We ran HISS + transition-state theory with r2SCAN prefactors on H at an interstitial site in low-density amorphous InGaZnO4, ρ = 5.53 g cm⁻³ (168-atom supercell, sample 1) (remark: a learned potential made the glass; the activation energy is too high, to judge by measurements; the highest saddle's energy is only estimated) and found that its log10 D_eff [cm²/s] (T = 100 °C, EF = CBM, trapping at q = -1) is -16.8, its log10 D_eff [cm²/s] (T = 200 °C, EF = CBM, trapping at q = -1) is -13.4, its log10 D_eff [cm²/s] (T = 300 °C, EF = CBM, trapping at q = -1) is -11.3 and its log10 D_eff [cm²/s] (T = 400 °C, EF = CBM, trapping at q = -1) is -9.8.